DFT results

When carbon (C) (space group Fd-3m, #227) (stretched along [211], otherwise unconstrained) is calculated with DFT-r2SCAN, the strain energy at 1% tensile strain is 2.0 meV/atom, the strain energy at 2.5% tensile strain is 12.3 meV/atom, the strain energy at 5% tensile strain is 47.2 meV/atom, the strain energy at 7.5% tensile strain is 100.5 meV/atom, the strain energy at 10% tensile strain is 168.3 meV/atom and the strain energy at 12.5% tensile strain is 245.8 meV/atom. When Al(Me-amd)(N(CH3)2)2 on the mixed Al/Ir termination of IrAl(110) (Me-amd: N,N'-dimethylacetamidinate) is calculated with detailed balance with unit sticking on rev-vdW-DF2 (remark: this method missed its lab check on binding energies), the log10 of the desorption rate constant in s⁻¹ at 200 °C is -5.6, the log10 of the desorption rate constant in s⁻¹ at 300 °C is -0.5 and the log10 of the desorption rate constant in s⁻¹ at 400 °C is 3.0. When an O atom (bonded to 2 In and 1 Ga; to 3 In and 1 Ga without the defect; 3.62 Å from the defect) at an O vacancy (charge +2; the missing O was bonded to 1 In, 1 Ga and 1 Zn; nearest metals Zn at 2.1 Å, In at 2.5 Å, Ga at 3.0 Å, Ga at 3.1 Å and Ga at 3.5 Å) in amorphous InGaZnO4 generated with a cooling rate of 270 K/ps is calculated with DFT-r2SCAN (remark: such values missed their lab check; a learned potential made the glass), the C_Q(¹⁷O) is 4.14 MHz and the quadrupolar asymmetry parameter ηQ is 0.32. When P_Al in ordered Ga0.125Al0.875N (space group Cm, #8) (ordered-alloy cell, site 4b, N coordination number 4, mean interatomic distance to these N atoms 1.89 Å) is calculated with r2SCAN with HSE06 band edges (remark: a further charge may be stable), the highest stable defect charge state is 2 e and the lowest stable defect charge state is -2 e. We ran PBE0-D3(BJ)/SMD//B3LYP-D4 with 12 explicit outer waters on the aqueous equilibrium [Co(H2O)6]³⁺ + C3H4N2 ⇌ [Co(C3H4N2)(H2O)5]³⁺ + H2O (ligand, in any protonation state: imidazole) (remark: the same calculation in ωB97M-V/SMD missed its lab check; the method's mean absolute error on like measurements is 2.2 log units; a ligand is largely a radical, so the oxidation state is only formal; a species may have a lower form) and found that its log10 of the association constant at 25 °C is 2.3. We ran DFT (LDA) on wurtzite ZnO with 8.33% Ca on the cation sublattice ((0001) film, equibiaxial strain +2%, one SQS realization, cell contents Zn44Ca4O48) (remark: the same calculation in r2SCAN+rVV10 missed its lab check) and found that its ε∞ perpendicular to c is 4.77 and its ε∞ parallel to c is 4.78. When trimethyl(pyrrolidino)silane adsorbed on amorphous SiO2 with 2.1 OSiMe3 and 2.1 OH per nm² (coverage 0.69 per nm², intact) is calculated with r2SCAN+rVV10 (remark: one small patch, and a learned potential made the glass; the surface is metastable, as it has a lower form), the shortest nonbonded H···O distance between adsorbate H and surface O is 2.44 Å. We ran DFT-HSE06 on Al on Si's site next to Ga on Si's site in diamond cubic Si (space group Fd-3m) (in its lowest form at each charge) and found that its change in defect formation energy at -1.5% volumetric strain under hydrostatic deformation, charge state 0 is 99 meV, its change in defect formation energy at +1.5% volumetric strain under hydrostatic deformation, charge state 0 is -102 meV, its formation energy relative to the unstrained crystal at -2% biaxial strain in the (001) plane, most stable orientation, defect charge 0 is 93 meV, its formation energy relative to the unstrained crystal at +2% biaxial strain in the (001) plane, most stable orientation, defect charge 0 is -215 meV, its strain-induced shift in formation energy for the lowest-energy defect orientation, uniaxial stress along [110], -1% strain, q = 0 is -18 meV and its strain-induced shift in formation energy for the lowest-energy defect orientation, uniaxial stress along [110], +1% strain, q = 0 is -80 meV. When a substitutional W atom in the top layer of Al(111) is calculated with rev-vdW-DF2 (remark: this method missed its lab check on pure metals), the E_sub (W replacing Al, solid W and Al as references) is 0.56 eV and the segregation energy E_seg with respect to the same type of site at a depth of 4.7 Å (negative if this site is favoured) is 0.91 eV. When Br_Si in CoSi(100) (Co/Si-terminated, site depth 0.6 Å) (Br does not stay on-site when relaxed) is calculated with RPBE on rescaled rev-vdW-DF2 geometries (remark: the same calculation in rev-vdW-DF2 missed its lab check on pure metals), the segregation energy E_seg with respect to the same type of site at a depth of 4.4 Å (negative if this site is favoured) is -4.43 eV. When As_Ca in fluorite calcium difluoride is calculated with DFT-HSE06 (remark: this charge state isn't settled), the nearest-neighbour distance dNN of As (neighbour: Ca), charge -4 is 2.72 Å, the displacement of As from the lattice site in charge state -4 is 1.28 Å, the nearest-neighbour distance dNN of As (neighbour: Ca), charge -5 is 2.89 Å and the displacement of As from the lattice site in charge state -5 is 1.17 Å. When gallium(III) phosphide (GaP) (space group F-43m, #216) (stretched along [100], otherwise unconstrained) is calculated with DFT-r2SCAN, the strain energy at 30% tensile strain is 570.8 meV/atom, the strain energy at 32.5% tensile strain is 651.8 meV/atom, the strain energy at 35% tensile strain is 732.7 meV/atom and the strain energy at 37.5% tensile strain is 811.7 meV/atom. When the gas-phase dissociative electron attachment e⁻ + SnH3(OMe) → SnH2(OMe) + H⁻ is calculated with PBE0-D3(BJ)//ωB97X-D3(BJ) (remark: not checked against measurements), the thermochemical onset at 0 K is 2.42 eV. When the reaction Cl* + H* → HCl(g) (recombinative desorption) at the two atoms of one dimer (Si-Cl and Si-H) on otherwise clean Si(001)-2×1, with one C atom just under the site (2.36 nm² cell) is calculated with RPBE//r2SCAN+rVV10 (remark: not checked against measurements), the overall reaction energy, products separated is 2.47 eV. We ran rev-vdW-DF2 on CH2CHCH2* on Al-terminated θ-CuAl2(001) and found that its nearest surface Al distance from adsorbate C is 2.00 Å, its maximum C-H bond length within the adsorbate is 1.11 Å and its longest C–C bond in the adsorbed species is 1.54 Å. When Sn-doped InGaZnO4 (R3m, 11.1% of In sites substituted, 1.4×10²¹ cm⁻³) (crystal with separate Ga and Zn layers, neutral dopants in a periodic supercell, undoped r2SCAN lattice parameters, without SOC) is calculated with LAK on r2SCAN geometries (remark: not checked against measurements), the free electrons per dopant is 1. When lone tin atom on a free-standing one-layer 1T-ZrS2 membrane with two S vacancies, one in each face and as near each other as possible (at the relaxed adatom position) is calculated with r2SCAN+rVV10, the net Bader charge of Sn is 0.41 e, the nearest-neighbour Sn–S distance is 2.64 Å and the nearest-neighbour Sn–Zr distance is 3.10 Å. We ran DLPNO-CCSD(T)/CBS//B3LYP-D4 plus ωB97M-V/SMD solvation on the aqueous reaction H2O + Sn(OH)2(CH3)(OSn(OH)2(CH3)) → Sn(OH)3(CH3) + Sn(OH)3(CH3) (undissociated molecules at 1 mol/L in pure water, no explicit solvent) (remark: checked against only a few measurements) and found that its ΔrG(25 °C) is -6.3 kJ mol⁻¹. When the gas-phase dissociation CoEt(CO)3 → CoEt(CO)2 + CO is calculated with r2SCAN-D4//ωB97X-D3(BJ) (remark: not checked against measurements), the 0 K bond dissociation energy is 1.42 eV. We ran r2SCAN+rVV10 on the etch step *GaF2 + HCl(g) → *GaF2-Cl + H (on 1 F) (HCl splitting its H-Cl bond) on fluorinated β-Ga2O3(010), with 2.9 terminal F and 8.7 bridging F per nm² (at a site with one Ga that starts bonded to F at 1.75, F at 1.99, O at 1.87, O at 1.87 and O at 2.05 Å, 1.37 nm² cell) (remark: the path only exchanges a proton, and ends with the molecule whole; the surface is metastable, as it has a lower form) and found that its out-of-plane dipole change per cell at the transition state (relative to the surface before reaction, positive outwards) is 0.19 e Å and its change in surface-normal dipole per cell with products adsorbed vs. the pre-reaction surface (outward positive) is 0.23 e Å. We ran scalar-relativistic Hartree-Fock on a single gas-phase pair of neutral V and Os atoms (lowest-energy electronic solution found, vs. two non-interacting atoms) (remark: not checked against measurements) and found that its V(r = 0.7 Å) is 681.7 eV, its V(r = 0.8 Å) is 385.2 eV and its V(r = 0.9 Å) is 223.5 eV. When the reactant complex of the gas-phase reaction Hf(CH3O)3Cp + Si(NH2)4 → Hf(NHSi(NH2)3)(CH3O)2Cp + CH3OH (singlet; second reactant: a molecular model of an amino group; surface modeled: silicon nitride) is calculated with ωB97X-D3(BJ), the S_rel (298 K, 1 bar, separated reactants as zero) is -212.5 J/(mol K), the bond length d_Hf–N of the additional bond between the two reacting species is 2.45 Å, the Mayer bond order of the additional Hf–N bond between the two reactants is 0.34 and the net charge of the first reactant fragment from Hirshfeld population analysis is -0.34 e. We ran DFT-r2SCAN on gallium(III) nitride (GaN) (space group P63mc, #186) (wurtzite, (0001)[1-100] shear, all other stress components relaxed) and found that its length of the most stretched Ga–N bond at 17.5% shear strain is 1.982 Å, its length of the most stretched Ga–N bond at 21% shear strain is 1.997 Å, its length of the most stretched Ga–N bond at 24.5% shear strain is 2.015 Å, its length of the most stretched Ga–N bond at 28% shear strain is 2.034 Å, its length of the most stretched Ga–N bond at 31.5% shear strain is 2.064 Å and its length of the most stretched Ga–N bond at 33.3% shear strain is 2.090 Å. We ran DFT (LDA) on wurtzite Al0.75Sc0.25N with In on 12.5% of the cation sites (stress-free, one quasi-random Al30Sc12In6N48 cell, single domain) (remark: not checked against measurements) and found that its elastic constant C11 is 303 GPa, its elastic constant C12 is 147 GPa, its elastic constant C13 is 130 GPa, its elastic constant C33 is 235 GPa and its elastic constant C44 is 89 GPa. We ran B2GP-PLYP-D3(BJ)//ωB97X-D3(BJ) on the gas-phase dissociation Al(OMe)2 → Al(OMe) + OCH3 (remark: not checked against measurements) and found that its 0 K bond dissociation energy is 2.77 eV. When anatase TiO2 with 1 Si for Ti in 8 formula units ((101) film at +2% biaxial strain, space group Cm) is calculated with DFT-PBEsol (remark: not checked against measurements), the deformation energy vs. the unstressed lattice is 24.0 meV per formula unit and the average in-plane stress (tensile positive) is 5.7 GPa. When the reaction O-H* + SiH3(nBu) → O-SiH2(nBu)* + H2 (SiH3(nBu) = butylsilane) on OH-terminated amorphous Al2O3 (7.2 OH nm⁻²) (1.11 nm² surface unit cell) is calculated with r2SCAN+rVV10 (remark: one patch of a glass that a learned potential made; the slab has a lower form), the d(Si–O) of the new bond in the product is 1.66 Å. When a single gas-phase pair of neutral I and Lu atoms (lowest-energy electronic solution found, vs. two non-interacting atoms) is calculated with scalar-relativistic LDA (remark: not checked against measurements), the V(r = 0.4 Å) is 8197.4 eV, the V(r = 0.45 Å) is 5631.5 eV, the V(r = 0.5 Å) is 3993.2 eV, the V(r = 0.6 Å) is 2161.9 eV, the V(r = 0.7 Å) is 1230.6 eV and the V(r = 0.8 Å) is 724.1 eV. We ran optB88-vdW//r2SCAN+rVV10 on the reaction O-[C3H9Si]* + Hf(MeCp)2Me2 → O-Hf(MeCp)2Me* + [C3H9Si]Me (Hf(MeCp)2Me2 = dimethylbis(methylcyclopentadienyl)hafnium) at a full inhibitor layer of (dimethylamino)trimethylsilane (bound by SiMe3(NMe2) + H* → SiC3H9* + C2H7N; 2.5 per nm²) on OH-terminated amorphous HfO2 (6.7 OH nm⁻²) (1.19 nm² surface unit cell) (remark: not checked against measurements; from a constrained structure, not a true saddle; one patch of a glass that a learned potential made) and found that its ETS relative to the separated reactants is 2.73 eV and its barrier height measured from the adsorbed state is 3.75 eV. We ran HSE06 on r2SCAN+rVV10 geometries on yttrium–scandium co-doped tetragonal Hf0.5Zr0.5O2 (P42/nmc), on 6.25% and 6.25% of cation sites respectively, with 3.12% of O sites vacant as compensation (cell and ions relaxed to zero stress, single Hf14Zr14Y2Sc2O62 SQS cell) (remark: the same calculation in r2SCAN+rVV10 missed its lab check; the polar phase is strongly distorted) and found that its ΔE vs. Pca2_1 is 0.8 meV per formula unit. We ran harmonic transition-state theory on rev-vdW-DF2 on CH3C(CH)C(CH2)CH3* → CH3C(C)C(CH2)CH3* + H* on Ru(0001) (remark: this method missed its lab check on barriers) and found that its log10(k1/s⁻¹), forward step, T = 200 °C is 11.4, its log10(k1/s⁻¹), forward step, T = 300 °C is 11.7, its log10(k1/s⁻¹), forward step, T = 400 °C is 12.0 and its common logarithm of the rate constant of the back reaction in s⁻¹ per site, at 300 °C and unit coverages is 8.1. We ran RPBE on rescaled r2SCAN geometries on an isolated [2-1-10] wire in vacuum, 0.48 nm in diameter, of tantalum disilicide (TaSi2) (space group P6222, #180) (Ta2Si4 per period, 6 atoms in total) (remark: not checked against measurements; partly reconstructed from the ideal cut) and found that its formation energy per atom relative to the parent bulk crystal at 0 K is 1.305 eV atom⁻¹ and its excess energy normalized by the nominal surface area at 0 K is 1.71 J m⁻².